* Cu₂ZnSiSTe₃ in No. 8, antimony dopant on a tellurium site (site 1 of 2), 1 in 12: LDA (remark: doubtful: it includes the strain energy of another functional's geometry) ΔE_sub 0.79 eV
* HfSn₂S₂Se₄ in No. 156, chlorine dopant on a sulfur site (next to 3 Hf), 1 in 8: rVV10 ΔE_sub -0.06 eV
* Ga₂Al₃BN₆ in No. 146, iron dopant on a gallium site (site 2 of 2), 1 in 8: r2SCAN ΔE_sub 1.60 eV
* AgTaCl₆ in No. 148, gold dopant on a silver site, 1 in 4: r2SCAN ΔE_sub 1.48 eV
* Y₂IrIn in No. 123, mercury dopant on an indium site, 1 in 8: PET-MAD-S 1.6 (machine-learned potential) ΔE_sub 0.10 eV
* HfZrTi₂S₈, tin dopant on a titanium site in a sheet, 1 in 6: r2SCAN ΔE_sub 3.43 eV
* Sr2Pd3AlSi4 in C222, Ag substituting for Pd (5-fold site), 1 in 9: PBEsol ΔE_sub 1.48 eV
* SrCa₂Pt₉ in No. 166, zirconium dopant on a strontium site, 1 in 4: PBEsol ΔE_sub 0.63 eV
* Sr3Fe2GaO9 in P-3m1, Zn substituting for Fe, 1 in 6: r2SCAN ΔE_sub 2.20 eV
* TiPdAu₆ in No. 12, cadmium dopant on a palladium site, 1 in 4: PET-MAD-S 1.6 (machine-learned potential) ΔE_sub -0.11 eV
* CdHg3ZnSe5 in Imm2, Bi substituting for Se (site 4 of 5), 1 in 15: HSE06 (remark: doubtful: it includes the strain energy of another functional's geometry) ΔE_sub 2.45 eV
* elpasolite-type K₂LiFeF₆ in No. 225, chlorine dopant on a fluorine site, 1 in 24: PBEsol ΔE_sub 2.52 eV
* Cd₂Zn₅S₇ in No. 160, phosphorus dopant on a sulfur site (site 5 of 7), 1 in 21: vdW-DF-C09 (remark: doubtful: it includes the strain energy of another functional's geometry) ΔE_sub 2.80 eV
* YZrAs in No. 129, phosphorus dopant on an arsenic site, 1 in 8: PBEsol ΔE_sub -0.19 eV
* SrCaAu₂Sn₂ in No. 164, europium dopant on a strontium site, 1 in 6: MACE-MPA-0 (machine-learned potential) ΔE_sub 0.00 eV
* KYRuH₆ in No. 216, strontium dopant on a potassium site, 1 in 8: MS-B86bl (remark: doubtful: it includes the strain energy of another functional's geometry) ΔE_sub -1.09 eV
* Ir₃PtGa₄ in No. 123, mercury dopant on a gallium site (14-fold site), 1 in 16: r2SCAN ΔE_sub 2.39 eV
* URh₂Ge₂ in No. 67, tin dopant on a germanium site (5-fold site), 1 in 12: PET-OMat-S (machine-learned potential) (remark: not the ground state) ΔE_sub 0.86 eV
* AgCr₄MnSe₈ in No. 119, sulfur dopant on a selenium site (next to 3 Cr and 1 Mn), 1 in 16: HSE06 (remark: doubtful: it includes the strain energy of another functional's geometry) ΔE_sub -0.19 eV
* NiPt in No. 12, zinc dopant on a nickel site (next to 4 Ni and 8 Pt), 1 in 16: r2SCAN ΔE_sub -0.82 eV
* chalcopyrite ZnSnAs₂ in No. 122, manganese dopant on a zinc site, 1 in 8: MACE-MPA-0 (machine-learned potential) ΔE_sub 0.84 eV
* AuAl7 in Fm-3m, Zn substituting for Al (next to 12 Al), 1 in 56: HSE06 ΔE_sub 0.26 eV
* Pd2Si in Fm-3m, Bi substituting for Si, 1 in 8: PBEsol ΔE_sub 2.56 eV
* ScZr₄N₄ in No. 87, indium dopant on a scandium site, 1 in 4: r2SCAN ΔE_sub 4.05 eV
* ZrTiPd₂Cu₂In₂ in No. 115, germanium dopant on an indium site (14-fold site), 1 in 8: r2SCAN ΔE_sub 0.28 eV
* ScHfSb in No. 129, magnesium dopant on a scandium site, 1 in 8: optB86b-vdW (remark: doubtful: it includes the strain energy of another functional's geometry) ΔE_sub 0.95 eV
* PdAl2 in Fm-3m, Mo substituting for Al, 1 in 32: LDA (remark: doubtful: it includes the strain energy of another functional's geometry) ΔE_sub 2.80 eV
* Sc6In2O in Fm-3m, Cd substituting for In, 1 in 8: MACE-MPA-0 (machine-learned potential) ΔE_sub 0.53 eV
* In7AlP2Sb6 in Pm, Hf substituting for In (site 3 of 7), 1 in 14: AM05 (remark: doubtful: it includes the strain energy of another functional's geometry) ΔE_sub 0.94 eV
* geikielite (MgTiO₃) in No. 148, bismuth dopant on a magnesium site, 1 in 8: PBEsol ΔE_sub 5.73 eV
* TiCu2Al4 in R3m, Mo substituting for Ti, 1 in 4: PBEsol ΔE_sub 0.12 eV
* Y₂Zn₄GaAl₃ in No. 115, mercury dopant on a gallium site, 1 in 4: r2SCAN-L (remark: doubtful: it includes the strain energy of another functional's geometry) ΔE_sub 0.68 eV